First-principles data

a model fitted to full electron-phonon transport (PBEsol, on bands fitted to HSE06's) run on CsBaBr3 [R3c] finished: best power factor with electrons, as a mean over directions, by a model fitted to full matrix elements = 1.4 μW/(cm K²)
r2SCAN+rVV10 run on MgSiAsP [Cc] finished: net magnetic moment = 0.00 μB/atom